CoCu3Al5 [I-4m2] by r²SCAN (remark: doubtful) → lowest optical phonon at the zone centre (negative if imaginary) 101.8 cm⁻¹